Calculated properties

Compound  Symmetry  Theory  Lowest optical phonon at the zone centre (negative if imaginary) [cm⁻¹]
In₃SbP₂  I4̄m2  LDA+SOC  42.84